Computed values

r²SCAN gives the Sc-Mn-Cu compound ScMnCu4 (F-43m) a zz component of the Sc electric-field-gradient tensor in its principal axis system of 0.00 ×10²¹ V/m², a zz component of the Mn electric-field-gradient tensor in its principal axis system of 0.00 ×10²¹ V/m², a zz component of the Cu electric-field-gradient tensor in its principal axis system of -3.55 ×10²¹ V/m², an asymmetry parameter η of the Cu EFG tensor of 0.00, a magnitude of e²qQ/h at the Cu site of 18.9 MHz and a highest Cu NQR frequency of 9.43 MHz.